First-principles data

| formula | space group | system | functional | remark | energy of formation [eV] |
|---|---|---|---|---|---|
| WMoSi4 | Cmme | neutral W-on-Mo antisite, 36-atom cell, from the pure elements | PBEsol | - | 0.47 |
| SiGe | Cm | neutral Cu interstitial, 30-atom cell, Si-rich | PBE | doubtful: it includes the strain energy of another functional's geometry | 1.69 |
| CIY | C2/m | neutral yttrium monovacancy, 24 atoms per supercell, pure elements as reference | LDA | doubtful: it includes the strain energy of another functional's geometry | 4.73 |
| AlGaN2 | P3m1 | neutral aluminum monovacancy, 36 atoms per supercell, pure elements as reference | PBE+D3(BJ) | doubtful: it includes the strain energy of another functional's geometry | 9.64 |
| AsGa2Sb | P3m1 | neutral antimony monovacancy (site 1 of 3), 36 atoms per supercell, pure elements as reference | PW91 | doubtful: it includes the strain energy of another functional's geometry | 2.38 |
| hexagonal GeSb4Te7 | P-3m1 | neutral Te-on-Sb antisite (site 2 of 2), 36-atom cell, from the pure elements | r²SCAN+rVV10+SOC | doubtful: it includes the strain energy of another functional's geometry | 0.96 |
| HgS4Zn3 | Pm | neutral zinc monovacancy (site 3 of 3), +2% biaxial strain in the (010) plane ({11-20} of the parent hexagonal lattice), 32-atom supercell, relative to the pure elements | PBEsol | - | 3.77 |
| HfO6SnSr2 | C2/m | neutral strontium monovacancy, 30 atoms per supercell, pure elements as reference | r2SCAN | - | 9.91 |
| AlGaIn2O6 | P-6m2 | neutral aluminum-on-gallium antisite defect, 40 atoms per supercell, pure elements as reference | SevenNet-0 (machine-learned potential) | - | -2.79 |
| hafnium zirconate | P-4m2 | neutral zirconium monovacancy, 24 atoms per supercell, pure elements as reference | PBEsol | doubtful: it includes the strain energy of another functional's geometry | 16.68 |
| Na2FeZnAs2 | P-4m2 | neutral Fe-on-As antisite, 24-atom cell, from the pure elements | PBEsol | not the ground state | 2.87 |
| Ge3N8Si3 | R3 | neutral silicon monovacancy, 28 atoms per supercell, pure elements as reference | PBEsol | - | 10.38 |
| Al3InN4 | P3m1 | neutral nitrogen monovacancy (site 3 of 4), 32 atoms per supercell, pure elements as reference | PBE | doubtful: it includes the strain energy of another functional's geometry | 5.18 |
| GaInSe2 | - | neutral indium monovacancy in a sheet, 32 atoms per supercell, pure elements as reference | PBE | - | 2.82 |
| BiNb2O10Ta | Amm2 | neutral oxygen monovacancy (site 3 of 6), 28 atoms per supercell, pure elements as reference | SevenNet-0 (machine-learned potential) | - | -1.11 |
| KS | P-62m | neutral S vacancy (site 2 of 2), 36-atom cell, S-rich | TPSS | doubtful: it includes the strain energy of another functional's geometry | 1.07 |